Calculated properties

Calculations on a film of hexagonal PtSb (101̄1) on cubic PbTe (100) with r²SCAN+rVV10 with HSE06 band edges (remark: this method failed a lab check: a barrier's change between two metals on one substrate) yield a barrier height Φ_Bp of 0.385 eV.
Calculations on a film of antifluorite Rh₂P (100) on tetragonal Bi₂OS₂ (001) with r²SCAN+rVV10 with HSE06 band edges (remark: this method failed a lab check: a barrier's change between two metals on one substrate) yield a barrier height Φ_Bp of 1.63 eV.